## Hf<sub>2</sub>WS<sub>3</sub>Te<sub>3</sub> in #8
rev-vdW-DF2 results
mean bond length between the W site and its 6 nearest neighbours: 2.629 Å